* 2H-AlN, germanium-for-aluminum substitution adjacent to a sulfur-for-nitrogen substitution, q = -1, S = 1/2, approximate Cs symmetry: PBEsol on HSE06 geometries sum of Al atomic spin populations 0.27 electrons, sum of Ge atomic spin populations 0.37 electrons, sum of N atomic spin populations 0.24 electrons, sum of S atomic spin populations 0.13 electrons